Calculated properties

monoclinic thallium(I) carbonate (0 0 1) surface (No. 12), 12.8 Å thick film | r²SCAN | VBM depth below vacuum: 5.76 eV
α-NiMoO4 (C2/m), Fe substituting for Ni (site 2 of 2), 1 in 4 | r²SCAN | net spin magnetization integrated over the cell: 10 μB | largest on-site spin moment: 3.569 μB